DFT results

Compound & Case & Method & Remark & QCC C_Q for In-115 [MHz] \\
\hline
low-density a-InGaZnO$_{4}$ (ρ = 4.75 g/cm³) & In atom (bonded to 5 O at 2.08 to 2.18 Å), no defects, quench #5 & HSE06 on r2SCAN geometries & such values missed their lab check, which had only other elements; a learned potential made the glass & -221 \\